* Au4Al (P213), r2SCAN structure: HSE06 + Boltzmann transport with a constant relaxation time (remark: the same calculation in r2SCAN missed its lab check on Hall coefficients for a constant mean free path; the mean Hall coefficient's sign depends on the scattering that is assumed) ordinary weak-field Hall coefficient at 295 K (negative if electron-like) -2.11 ×10⁻¹⁰ m³/C